Calculated properties

Within ωB97X-D3(BJ), gaseous FeCpEt(CO)2⁺ (doublet, cation of: dicarbonyl(cyclopentadienyl)(ethyl)iron) is found to have a minimum center–ligand bond length r(Fe–C) of 1.827 Å, a longest Fe–C distance from the central atom to a ligand of 2.163 Å, a smallest C–Fe–C bond angle of 79 °, a largest angle subtended at Fe by two C atoms of 98 °, a θ<sub>min</sub>(C–Fe–Cp) of 124 ° and a max ∠(C–Fe–Cp) of 127 °.